Calculated properties

We ran r²SCAN on NiZnGa2 (space group P4_2/mnm, no. 136) and found that its mean surface energy of the equilibrium shape is 1.04 J/m², its flatness of the equilibrium shape is 1.12, its elongation of the equilibrium shape is 1, its sphericity of the equilibrium shape is 0.94 and its formation energy of a 5 nm particle is -0.099 eV per atom.